First-principles data

the gas-phase ion-pair formation e⁻ + LuCl2 → LuCl⁺ + Cl⁻ + e⁻; ωB97M-V//ωB97X-D3(BJ) (remark: not checked against measurements); thermochemical threshold energy at 0 K: 7.98 eV
gas-phase dissociative electron attachment e⁻ + SbHMe2 → SbMe2⁻ + H; r2SCAN-D4//ωB97X-D3(BJ) (remark: not checked against measurements); thermochemical threshold energy at 0 K: 1.97 eV
electron-impact fragmentation of Si₂HCl₅ gas into the cation Si(SiCl₃)Cl₂⁺ and the atomic anion H⁻, parent molecule: pentachlorodisilane; r2SCAN-D4//ωB97X-D3(BJ) (remark: not checked against measurements); thermochemical threshold energy at 0 K: 10.49 eV
reaction Zr(CF₃)Cl₃(g) + e⁻ → ZrCl₃⁺(g) + CF₃⁻(g) + e⁻; PBE0-D3(BJ)//ωB97X-D3(BJ) (remark: not checked against measurements); thermochemical threshold energy at 0 K: 8.98 eV
gas-phase dissociative attachment (e + Mo(CO)(NO) → NO⁻ + Mo(CO)); ωB97M-V//ωB97X-D3(BJ) (remark: not checked against measurements; unsure, as CCSD(T) disagrees; a ground state's spin is unsure); thermochemical threshold energy at 0 K: 2.45 eV
the gas-phase dissociative electron attachment e⁻ + Rh(O2CH)3 → Rh(O2CH)2⁻ + O2CH; PBE0-D3(BJ)//ωB97X-D3(BJ) (remark: not checked against measurements); thermochemical threshold energy at 0 K: 1.00 eV
electron-impact fragmentation of SiHBr gas into the cation SiH⁺ and the atomic anion Br⁻; PBE0-D3(BJ)//ωB97X-D3(BJ) (remark: not checked against measurements); thermochemical threshold energy at 0 K: 8.57 eV
electron-impact fragmentation of AlH(PH₃) gas into the cation Al(PH₃)⁺ and the atomic anion H⁻; PBE0-D3(BJ)//ωB97X-D3(BJ) (remark: not checked against measurements); thermochemical threshold energy at 0 K: 7.76 eV
the gas-phase dissociative ionization e⁻ + AlCl2(NH3) → AlCl(NH3)⁺ + Cl + 2 e⁻; B2GP-PLYP-D3(BJ)//ωB97X-D3(BJ) (remark: not checked against measurements); thermochemical threshold energy at 0 K: 10.86 eV
gas-phase dissociative ionization e⁻ + Hf(OMe) → Hf⁺ + OCH3 + 2 e⁻; PBE0-D3(BJ)//ωB97X-D3(BJ) (remark: not checked against measurements; an atom's spin-orbit lowering may be too small); thermochemical threshold energy at 0 K: 11.65 eV
the gas-phase dissociative electron attachment e⁻ + Mg(OAc) → Mg + OAc⁻; CCSD(T)//ωB97X-D3(BJ) (remark: not checked against measurements); thermochemical threshold energy at 0 K: 0.46 eV
gas-phase EI fragmentation pathway MgClI + e⁻ → MgI + Cl⁺ + 2e⁻; PBE0-D3(BJ)//ωB97X-D3(BJ) (remark: not checked against measurements); thermochemical threshold energy at 0 K: 17.54 eV
gas-phase dissociative electron attachment e⁻ + GaH3(NMe3) → GaH3⁻ + NMe3; r2SCAN-D4//ωB97X-D3(BJ) (remark: not checked against measurements); thermochemical threshold energy at 0 K: 0.66 eV
the gas-phase dissociative electron attachment e⁻ + SbFCl2 → SbFCl + Cl⁻; ωB97M-V//ωB97X-D3(BJ) (remark: not checked against measurements); thermochemical threshold energy at 0 K: -0.12 eV
gas-phase dissociative ionization e⁻ + GeMe2Et → GeMeEt⁺ + CH3 + 2 e⁻; B2GP-PLYP-D3(BJ)//ωB97X-D3(BJ) (remark: not checked against measurements); thermochemical threshold energy at 0 K: 9.70 eV
the gas-phase dissociative electron attachment e⁻ + SiF2(NCO) → SiF(NCO)⁻ + F; B2GP-PLYP-D3(BJ)//ωB97X-D3(BJ) (remark: not checked against measurements); thermochemical threshold energy at 0 K: 3.89 eV